Crystal	Space group	System	Theory	Remark	me* [mₑ]
Li2NbVTe4	P-6m2	-	PBEsol+SOC	doubtful: the gap is so narrow that the bands may be inverted	0.96
YGaH4F2	I4/mmm	-	hybrid DFT (HSE06)	-	0.83
Rb2CaMgSb2	P-4m2	on the lattice of Rb2CaMgBi2	mBJ	-	0.24
C8H26Al2N4	P-1	+2% biaxial strain in the (001) plane	r2SCAN+D3(BJ)-ATM	-	1.23
hafnium diselenide	P4_2/nmc	-	TASK	-	0.49
monoclinic AgCNS	-	+6.75% shear strain between [100] and [010]	DFT (PBEsol)	doubtful: it relaxed to a cell whose proportions differ from the given one's by over 8%	0.61
C6H12N2S4	P-1	-	rVV10	doubtful	0.61
Ag3P11	Cm	at 4.5 GPa	vdW-DF3-opt1	-	0.47
Hg3PI3	Pm	-	HSE12	-	0.16
C5H4N2O2	P2_1/m	-3% uniaxial strain along [010]	r2SCAN+D3(BJ)-ATM	doubtful	3.10
GaAl4BP6	P3m1	-	MGGAC	-	0.24
GaB3N4	Imm2	-	GFN1-xTB (tight binding)	doubtful: it relaxed to a cell whose proportions differ from the given one's by over 8%	1.14